With r²SCAN+U, we obtain for Fe2SiO4 (Pnma) a magnetization M of 0.00 μB per atom.

Calculations on CeCrS3 (cerium chromium sulfide) (Pnma) with DFT-r2SCAN yield a magnetization M of 0.10 μB per atom.